Computed values

compound & space group & theory & result \\
\hline
rhombohedral Th3N4(0001)/tetragonal SnO2(100) junction & - & r2SCAN+rVV10 & work of separation 1.56 J/m^2; shortest nearest-neighbour distance across the interface 2.10 Å; interface dipole -1.50 eV \\
rutile IrO2(110)/cubic BaSnO3(100) junction & - & r2SCAN+rVV10 & shortest nearest-neighbour distance across the interface 1.98 Å; interface dipole 1.51 eV \\
layered LiNbO2(0001)/rock-salt LiF(100) interface & - & r2SCAN+rVV10 with HSE06 band edges & valence band discontinuity ΔEv (positive if higher in the film) 6.70 eV; conduction band discontinuity ΔEc (positive if higher in the film) -2.79 eV \\
Fm-3m CeO2(110) on F-43m AlP(110) & - & r2SCAN+rVV10 with HSE06 band edges & valence band discontinuity ΔEv (positive if higher in the film) -2.36 eV; conduction band discontinuity ΔEc (positive if higher in the film) -1.14 eV \\
monoclinic Pd7Se2(001)/zinc-blende AlSb(100) junction & - & r2SCAN+rVV10 & shortest nearest-neighbour distance across the interface 2.42 Å; interface dipole 0.189 eV \\
Ta2Cu & I4/mcm, tetragonal & r2SCAN+rVV10 & W_adh with MgO(001) (DFT, r²SCAN+rVV10) 1.62 J/m^2 \\
Rh(111)/baddeleyite-type ZrO2(001) interface & - & r2SCAN+rVV10 & interfacial spacing d 1.83 Å \\
WSi2N4 on MoTeS & - & HSE06 with r2SCAN's spin-orbit shift & calculated Eg(bottom layer) 1.49 eV; calculated Eg(top layer) 2.73 eV \\
orthorhombic HfSi2(010)/tetragonal AgGaS2(103) junction & - & r2SCAN+rVV10 & shortest nearest-neighbour distance across the interface 2.42 Å; interface dipole -0.706 eV \\
tetragonal Zn3P2(101)/tetragonal La2O2Te(101) junction & - & r2SCAN+rVV10 & work of separation 0.981 J/m^2; shortest nearest-neighbour distance across the interface 2.02 Å; interface dipole 2.48 eV \\
ZrS2/Mo0.25W0.75S2 van der Waals heterostructure & - & r2SCAN+rVV10 & interlayer binding energy per unit area 15.9 meV Å⁻²; vdW gap width 3.31 Å; interface dipole 0.0702 eV \\
tetragonal Ni2B(211)/rutile RuO2(110) junction & - & r2SCAN+rVV10 & work of separation 2.57 J/m^2; shortest nearest-neighbour distance across the interface 1.39 Å; contact potential difference Φ(film) − Φ(substrate) -0.197 eV \\